DFT (PBEsol) gives Bi_Se in Be₃ZnSe₄ (space group P-43m) (1 in every 32 substituted) a net spin moment of the cell of 1 μB and a largest spin moment on one atom of 0.160 μB.
DFT (r2SCAN) gives a (001)-oriented slab of FeNi₂ (~9 Å thick, outermost Fe replaced by Pt) a calculated band gap of 0.00 eV.
DFT-LDA gives the USiSe(100) surface (space group I4/mmm) (t_film = 5.8 Å) a density of states within about 0.2 eV of the Fermi level of 2.336 states/eV per atom, a spin polarisation near the Fermi level of 76.51 % and a largest spin moment on one atom of 1.768 μB.
PET-MAD-S 1.6 (machine-learned potential) predicts that neutral V_Mg in Mg₃Y₃RhAgCu (space group P3) (27-atom simulation cell, with respect to the elemental phases) has a defect formation energy of 1.47 eV.
WC predicts that the 1T-Li₂NiO₂(0001) surface (t_film = 9.9 Å) has an electron affinity of 1.04 eV.
optB88-vdW gives the (101) surface of Y5Cu4Al (space group P4/mmm) (10.1 Å film) a work function of 3.66 eV.
MACE-MPA-0 (machine-learned potential) predicts that Si_Ge (4-fold site) in La₂Au₄GaGe₃ (space group C222) (1 in every 9 substituted) has a substitution energy of -0.06 eV.
DFT (r2SCAN) predicts that AuBi2Sb (space group R-3m) has a lattice constant a of 4.335 Å, a lattice constant c of 21.01 Å, a density of 10.73 g/cm³, a mean distance to the nearest neighbour of 3.003 Å and a shortest distance between two atoms of 2.948 Å.
hybrid DFT (HSE06) predicts that the Cu₇Al(11-20) surface (space group R-3m) (t_film = 6.4 Å) has a density of states within about 0.2 eV of the Fermi level of 0.202 states/eV per atom.
rVV10 gives Ga substituting for Pd in PdSnSe3 (space group C2/m) (1 in 6) (remark: doubtful) a net spin moment of the cell of 0.208 μB and a largest spin moment on one atom of 0.035 μB.
SCAN+rVV10 predicts that the (110) surface of ScPt2In (space group P4/mmm) (12.1 Å film) (remark: doubtful) has a density of states within about 0.2 eV of the Fermi level of 0.393 states/eV per atom.
r2SCAN+D3(BJ) gives Bi_Te (site 3 of 3) in 1T'-tantalum(IV) telluride (space group C2/m) (1 in every 18 substituted) a density of states within about 0.4 eV of the Fermi level of 0.411 states/eV per atom.